crystal; symmetry; system; theory; remark; result
trigonal NbS6Ta2; P-31m, No. 162; using the Ta2CrS6 cell parameters; MS0; -; near-Fermi-level density of states (DOS, window half-width ≈ 0.2 eV) 0.479 states/eV per atom
cubic NiRhScSn; F-43m, No. 216; -; PBEsol; -; "near-Fermi-level density of states (DOS, window half-width ≈ 0.2 eV) 0.682 states/eV per atom; ⟨vF⟩ 4.325 10⁵ m/s"
tetragonal AlNb4Ti5; P4/mmm, No. 123; -; HSE06; doubtful: it relaxed to a cell whose proportions differ from the given one's by over 8%; near-Fermi-level density of states (DOS, window half-width ≈ 0.2 eV) 0.912 states/eV per atom
GeSe3; P21/m; -1.6% biaxial strain in the (001) plane; vdW-DF-C09; -; near-Fermi-level density of states (DOS, window half-width ≈ 0.2 eV) 0.098 states/eV per atom